First-principles data

With HSE06 + SOC, we obtain for the Al₀.₃₁₂₅In₀.₆₈₇₅P–GaP₀.₅₆₂₅As₀.₄₃₇₅ heterointerface, strained to GaAs (001) a conduction band step from Al0.3125In0.6875P to GaP0.5625As0.4375 of -0.043 eV, a valence band step from GaP0.5625As0.4375 to Al0.3125In0.6875P of -0.383 eV, a computed bandgap of Al0.3125In0.6875P of 2.137 eV and a computed bandgap of GaP0.5625As0.4375 of 1.711 eV.

With r2SCAN+rVV10, we obtain for single-layer SnS/Co(101̄0) (remark: the sheet didn't stay whole) an energy per unit area to separate the interface into unrelaxed slabs of 2.187 J m-2, an interfacial spacing of 1.718 Å, a WF of the contact of 4.834 eV and a sheet-induced vacuum level shift of -0.949 eV.

Calculations on I41/amd Mo2N(001) on I4/mmm Cs2HgO2(001) with r2SCAN+rVV10 yield a smallest cross-interface atomic separation of 1.76 Å and an interface dipole of 0.88 eV.

With dielectric-dependent PBE0, we obtain for amorphous AlN on InAs (remark: a learned potential made the glass; this method failed its lab check) a computed Eg of the dielectric of 3.638 eV.

Calculations on cubic SrTiO₃(110)/rhombohedral Sr₃V₂O₈(011̄2) with r2SCAN+rVV10 yield a W_sep of 1.31 J m-2, a smallest cross-interface atomic separation of 2.27 Å and an interface dipole of 0.90 eV.

With HSE06, we obtain for a tetragonal Ga₂AsP(100) [zincblende (110)]/tetragonal ZnGeP₂(110) heterostructure (remark: not checked against measurements) a valence band step from ZnGeP₂ to Ga₂AsP of 0.19 eV and a conduction band step from ZnGeP₂ to Ga₂AsP of 0.09 eV.

Calculations on ScNiSi on top of 6H-SiC(0001̄) with r2SCAN with HSE06 band edges (remark: this method failed its lab check) yield a φBn of 1.07 eV and a φBp of 1.84 eV.

Calculations on tetragonal HfH₂(112)/cubic RbHgF₃(100) with r2SCAN+rVV10 yield a smallest cross-interface atomic separation of 1.95 Å and an interface dipole of -1.23 eV.

Calculations on R-3m KNdS2(10-14) on P-4m2 InGaAs2(100) [zincblende (110)] with r2SCAN+rVV10 yield a W_sep of 0.57 J m-2, a smallest cross-interface atomic separation of 2.65 Å and an interface dipole of -1.22 eV.

Calculations on α-FeSi2 on N-terminated diamond(111) with r²SCAN yield a γ_int of 5.59 J m-2.

With r2SCAN+rVV10, we obtain for Co(0001) on NaCl(001) (rock salt structure) an interfacial separation of 2.82 Å.

With HSE06 + SOC, we obtain for GaAs0.8125Sb0.1875/Al0.125Ga0.875As on Al0.125Ga0.875As(110) a conduction band step from GaAs₀.₈₁₂₅Sb₀.₁₈₇₅ to Al₀.₁₂₅Ga₀.₈₇₅As of 0.011 eV, a valence band step from Al₀.₁₂₅Ga₀.₈₇₅As to GaAs₀.₈₁₂₅Sb₀.₁₈₇₅ of 0.385 eV, a computed bandgap of GaAs₀.₈₁₂₅Sb₀.₁₈₇₅ of 1.040 eV and a computed bandgap of Al₀.₁₂₅Ga₀.₈₇₅As of 1.436 eV.